DFT results

Calculations on a (0001)-oriented surface of NbC (niobium carbide) (P63/mmc) (11.1 Å film) with DFT (PBE) yield a calculated band gap of 0.0 eV. When bulk NbC (NaCl type, Fm-3m) is measured, the band gap is 0 eV (a metal, no gap).